Calculated properties

optB88-vdW run on GePtSiZr [#31] (remark: doubtful: it includes the strain energy of another functional's geometry) finished: energy relative to the composition-weighted average of ZrPtSi2 and ZrPtGe2 in their Pmn21 forms = 4.216 meV atom⁻¹